Simulation summary

crystal & space group & system & functional & remark & result \\
\hline
WGe$_{5}$C$_{6}$ & C222 & 12 GPa & r²SCAN & without LO-TO splitting & top zone-centre optical mode 816 1/cm \\
CuAl3P2Se2 & P-4m2 & - & DFT-LDA & - & formation energy from the elements -0.6 eV atom⁻¹ \\